DFT results

| Formula | Symmetry | System | Functional | Energy of formation [eV per atom] | experiment |
|---|---|---|---|---|---|
| Sc4SbTe3 | I4/mmm | - | r2SCAN meta-GGA | -1.25 | - |
| InBiO2 | R-3m | non-spin-polarized | r²SCAN+rVV10 | -1.19 | - |
| Al16Rh7Zr6 | Fm-3m | - | r2SCAN meta-GGA | -0.90 | - |
| LuSb3O9 | Cc | - | r²SCAN+rVV10 | -1.82 | - |
| As2S5 | Fdd2 | - | r²SCAN+rVV10 | -0.06 | As2S5 (amorphous): formation enthalpy = -146 kJ/mol, or -0.216 eV/atom (298.15 K) |
| V2CuBaO7 | Pnma | - | r²SCAN+U | -2.38 | - |
| V2TiC3 | Immm | - | r2SCAN meta-GGA | -0.68 | - |
| Ag3AsS4 | Pmn21 | - | r²SCAN+rVV10 | -0.14 | - |
| ZnMg2P2 | Ibca | - | r2SCAN meta-GGA | -0.62 | - |
| Fe3Al3Sn2 | P-1 | - | r2SCAN meta-GGA | 0.06 | - |
| Bi2Ge2Se5 | P-3m1 | - | vdW-DF-cx | -0.32 | - |
| Sn2CdMgAs4 | I-4 | - | r²SCAN+rVV10 | -0.29 | - |
| Cs2MnS2 | Ibam | - | r2SCAN meta-GGA | -1.34 | - |
| half-Heusler BiPtSc | - | - | r2SCAN meta-GGA | -1.06 | - |
| TaV5C3 | C2/m | - | r2SCAN meta-GGA | -0.48 | - |
| Sc5O7 | C2/m | - | r2SCAN meta-GGA | -3.69 | - |
| Cs2Te2 | Pbam | - | r²SCAN+rVV10 | -1.10 | - |
| beta-TiLi2O3 | - | - | r2SCAN meta-GGA | -2.88 | formation enthalpy = -1670.7 kJ/mol (298.15 K) |
| Al8NiHf2 | P4/mmm | - | r2SCAN meta-GGA | -0.44 | - |
| Mn2Sr5N6 | C2/c | - | r2SCAN meta-GGA | -0.85 | - |
| Li2SnV3O8 | Cc | - | r²SCAN+U+rVV10 | -2.38 | - |
| NiLiP3O9 | R3 | - | r²SCAN+U | -2.29 | - |
| Fe11ReY | Imm2 | - | r2SCAN meta-GGA | 0.04 | - |
| In3ScS6 | I4_1/amd | - | r²SCANh | -1.13 | - |